Calculated properties

- CaAlLaGa in F-43m, No. 216: vdW-DF-C09 ΔE<sub>f</sub> -0.43 eV atom⁻¹
- TiInSb in P4/nmm, No. 129: PBEsol single-crystal elastic constant C33 148.3 GPa, single-crystal elastic constant C44 27.94 GPa, unscreened plasma energy averaged over polarisation directions 4.384 eV, intraband plasma frequency ω<sub>p</sub> (E ∥ ab) 4.597 eV, unscreened plasma frequency along c 3.925 eV, bulk resistivity × MFP, directional mean 11.15 10⁻¹⁶ Ω m²
- SrGdO4 in Cm, on the lattice of SrLaO4: LDA+U (remark: doubtful: the cells may be in different spin or electronic states, so their differences needn't come from the stated change) net magnetic moment μ 1.00 μB/atom
- ordered Mg<sub>0.25</sub>Zn<sub>0.25</sub>Cd<sub>0.5</sub>Se in Cm, No. 8: MACE-MPA-0 (machine-learned potential) VRH shear modulus G 16.55 GPa, Hill-averaged Young's modulus 44.17 GPa, max. Γ phonon freq. (computed cell) 262.7 cm^-1, Voigt-Reuss-Hill Poisson ratio ν<sub>VRH</sub> 0.334, v<sub>L</sub> (polycrystal) 3.752 km/s, aggregate shear-wave velocity V<sub>S</sub> 1.872 km/s
- Ba2IrPtO6 in Fm-3m: r²SCAN (remark: not the ground state; doubtful) density of electronic states g(E) within roughly 0.2 eV on either side of the Fermi level 0.583 states/eV per atom
- YCuS<sub>2</sub> in P3m1, No. 156: DD-RSH-CAM theoretical lowest direct bandgap 3.667 eV
- CaAgMgSi<sub>2</sub> in I-4m2, No. 119: rev-vdW-DF2 ΔE<sub>f</sub> -0.36 eV atom⁻¹
- BaSiO<sub>3</sub> in R-3m, No. 166: LDA theoretical E<sub>g</sub> 3.46 eV
- NaAu<sub>2</sub>Cl<sub>3</sub> in I4/mmm, No. 139: HSE06 (remark: doubtful: it relaxed to a cell whose proportions differ from the given one's by over 8%; without LO-TO splitting) highest phonon wavenumber at q = 0 (without LO–TO splitting) 340 cm^-1
- BiTlF<sub>6</sub> in R-3, No. 148, -1.2% biaxial strain in the (10-10) plane: r²SCAN lowest Γ-point phonon frequency excluding acoustic modes (imaginary reported as negative) 53.84 cm^-1, average high-frequency dielectric constant 2.901, polarization-averaged long-wavelength refractive index 1.703
- ordered In<sub>0.25</sub>Ga<sub>0.75</sub>P<sub>0.5</sub>As<sub>0.5</sub> in R3m, No. 160: HSE06 ΔE<sub>f</sub> -0.41 eV atom⁻¹
- cubic BaSi<sub>2</sub>, -2.4% biaxial strain in the (001) plane: r²SCAN (remark: doubtful: the gap is so narrow that the bands may be crossed or inverted) theoretical E<sub>g</sub> 0.05 eV [experiment: unstrained BaSi2 (phase not stated): band gap = 1.3 eV (approximate value)]
- CaZr2Ni2 in I4/mmm: PBEsol ΔE<sub>f</sub> -0.16 eV atom⁻¹
- ordered Ga<sub>0.75</sub>Al<sub>0.25</sub>P<sub>0.25</sub>As<sub>0.75</sub> in R3m, No. 160, +2.4% biaxial strain in the (11-20) plane, other dimensions held: PET-OMAD-S (machine-learned potential) strain energy E<sub>s</sub> 12.36 meV atom⁻¹, half-trace of the in-plane stress tensor (compression negative) 3.564 GPa
- BaSr<sub>2</sub>ZrAl<sub>2</sub>O<sub>9</sub> in P-3m1, No. 164: PBEsol aggregate shear-wave velocity V<sub>S</sub> 3.840 km/s, elastic-constant Debye temperature T<sub>D</sub> 553.9 K
- ordered PbSe<sub>0.75</sub>S<sub>0.25</sub> in Cm, No. 8: PBEsol (remark: without LO-TO splitting) highest phonon wavenumber at q = 0 (without LO–TO splitting) 254 cm^-1